When monoclinic barium calcium telluride (BaCa4Te5) (C2/m) is calculated with DFT (PBEsol) (remark: without LO-TO splitting), the highest Γ-point phonon frequency is 195 1/cm.

When a N_O center (4-fold site) in monoclinic Ba2LaSbO6 (C2/m) (substituted fraction x = 1/24) is calculated with hybrid DFT (HSE06), the calculated maximum gap around the Fermi energy is 2.610 eV, the calculated energy separation between the highest filled and lowest empty states is 2.441 eV, the net spin magnetization integrated over the cell is 1 μ_B and the maximum local spin moment is 0.710 μ_B.